Calculated properties

Within HSE06, HfZrTeSe in Pm (1 + 1 superlattice) is found to have a density of states within about 0.4 eV of the Fermi level of 0.275 states/eV per atom.

Within N12, hcp Ru in P63/mmc, #194 is found to have a density of states within about 0.4 eV of the Fermi level of 0.857 states/eV per atom.

L12 TiIr3 in Pm-3m, #221 was studied in vdW-DF-C09, where its density of states within about 0.4 eV of the Fermi level equals 0.732 states/eV per atom.

Within rMS-RPBEl, HfCrCu6 in P4/mmm, #123 (periodic 1/1 multilayer) is found to have a density of states within about 0.4 eV of the Fermi level of 0.628 states/eV per atom, a spin polarisation near the Fermi level of -3.86 % and a largest spin moment on one atom of 3.729 μB.

Within PBEsol, B2 PtAl in Pm-3m, #221 is found to have a density of states within about 0.4 eV of the Fermi level of 0.345 states/eV per atom.

MnP-type IrSi was studied in SG4, where its density of states within about 0.4 eV of the Fermi level equals 0.359 states/eV per atom.

Within WC, Cu3Au-type TiZn3 is found to have a density of states within about 0.4 eV of the Fermi level of 0.737 states/eV per atom.

Al2PBi in R-3m, #166 was studied in r²SCAN+D4, where its density of states within about 0.4 eV of the Fermi level equals 0.364 states/eV per atom.

NbCo4Cu in F-43m, #216 was studied in OFR2, where its density of states within about 0.4 eV of the Fermi level equals 1.148 states/eV per atom, its spin polarisation near the Fermi level equals -48.24 % and its largest spin moment on one atom equals 1.116 μB.

Within OFR2, ordered Mg0.5Cd0.5Y3Al2 in P4/mmm, #123 (periodic 2/2 multilayer) is found to have a density of states within about 0.4 eV of the Fermi level of 0.566 states/eV per atom.

Within TM, Co2NiAl in Fm-3m, #225 is found to have a density of states within about 0.4 eV of the Fermi level of 0.789 states/eV per atom, a spin polarisation near the Fermi level of -45.10 % and a largest spin moment on one atom of 1.157 μB.

Within SCAN+rVV10, MgCu2SnSe2S2 in P222, #16 (periodic 2/2 multilayer) is found to have a density of states within about 0.4 eV of the Fermi level of 0.204 states/eV per atom.

Within PBEsol, MoAsP in Pmc21, #26 (periodic 1/1 multilayer) is found to have a density of states within about 0.4 eV of the Fermi level of 0.222 states/eV per atom.

Within r²SCAN, SnPbTe2 in P-3m1 (1 + 1 superlattice) is found to have a density of states within about 0.4 eV of the Fermi level of 0.116 states/eV per atom.

Within r²SCAN+D3(BJ), NbMoSe4 in R3m, #160 (periodic 4/4 multilayer) is found to have a density of states within about 0.4 eV of the Fermi level of 0.371 states/eV per atom.

HfFeIr2Co2Al2 in P-4m2, #115 was studied in optB86b-vdW, where its density of states within about 0.4 eV of the Fermi level equals 0.752 states/eV per atom, its spin polarisation near the Fermi level equals -41.07 % and its largest spin moment on one atom equals 2.843 μB.

Hf2Cu3 in P4/nmm was studied in vdW-DF2, where its density of states within about 0.4 eV of the Fermi level equals 0.456 states/eV per atom.

Within HSE06, TaSnS3Se in Pmc21, #26 is found to have a density of states within about 0.4 eV of the Fermi level of 0.243 states/eV per atom.

SrNi2GaSi in P4/nmm was studied in optB88-vdW, where its density of states within about 0.4 eV of the Fermi level equals 0.670 states/eV per atom.

ZrTaV4 in Pmma, #51 (periodic 2/2 multilayer) was studied in PBEsol, where its density of states within about 0.4 eV of the Fermi level equals 1.481 states/eV per atom, its shear modulus (Hill average) equals 22.82 GPa, its Young's modulus (Hill average) equals 65.60 GPa, its Poisson's ratio (Hill average) equals 0.437, its longitudinal speed of sound in a polycrystal equals 4.874 km/s and its transverse speed of sound in a polycrystal equals 1.626 km/s.

Within r²SCAN, Au2AgIn in Pmmn, #59 is found to have a density of states within about 0.4 eV of the Fermi level of 0.295 states/eV per atom.

GdRh3C in Pm-3m, #221 was studied in PBEsol+U+SOC, where its density of states within about 0.4 eV of the Fermi level equals 0.294 states/eV per atom, its largest spin moment on one atom equals 6.852 μB and its largest orbital moment on one atom, in size equals 0.005 μB.

Within rSCAN, Sc2Ru in P4/mmm, #123 is found to have a density of states within about 0.4 eV of the Fermi level of 0.859 states/eV per atom.

Within r²SCAN, Mn2N in Pnnm, #58 is found to have a density of states within about 0.4 eV of the Fermi level of 0.490 states/eV per atom, a spin polarisation near the Fermi level of -16.64 % and a largest spin moment on one atom of 2.488 μB. Measurements on Mn2N (orthorhombic, Pbcn) find an ordered moment of 1.6 μB (for Mn, 120 K).

Within WC, full-Heusler FeCo2Ga is found to have a density of states within about 0.4 eV of the Fermi level of 0.478 states/eV per atom, a spin polarisation near the Fermi level of -6.40 % and a largest spin moment on one atom of 2.752 μB.

Within LAK, YScAu2Cd2 in P4/mmm, #123 (periodic 1/1 multilayer) is found to have a density of states within about 0.4 eV of the Fermi level of 0.401 states/eV per atom.

Tb2CuInC in P4/mmm was studied in r²SCAN, where its density of states within about 0.4 eV of the Fermi level equals 0.824 states/eV per atom, its spin polarisation near the Fermi level equals -24.40 % and its largest spin moment on one atom equals 5.944 μB.

Yb2PdPtSb2 in P-4m2, #115 (periodic 1/1 multilayer) was studied in r²SCAN (remark: doubtful), where its density of states within about 0.4 eV of the Fermi level equals 5.386 states/eV per atom.

Within vdW-DF3-opt2, Pd6SnPb in Fm-3m, #225 (periodic 1/1 multilayer) (remark: doubtful: the k-mesh, or the interpolation on it, may be too coarse) is found to have a density of states within about 0.4 eV of the Fermi level of 0.449 states/eV per atom.

Sc3GeS2 in Immm, #71 was studied in HSE12+SOC, where its density of states within about 0.4 eV of the Fermi level equals 0.231 states/eV per atom.

Within HSE06, Pt2Mo-type VNi2 is found to have a density of states within about 0.4 eV of the Fermi level of 0.580 states/eV per atom, a shear modulus (Hill average) of 90.31 GPa, a Young's modulus (Hill average) of 240.3 GPa, a Poisson's ratio (Hill average) of 0.330, a longitudinal speed of sound in a polycrystal of 6.487 km/s and a transverse speed of sound in a polycrystal of 3.266 km/s.

Fe2Ni5Pd5 in Pmmm (1 + 1 superlattice) was studied in PBEsol, where its density of states within about 0.4 eV of the Fermi level equals 0.993 states/eV per atom, its spin polarisation near the Fermi level equals -54.31 % and its largest spin moment on one atom equals 3.109 μB.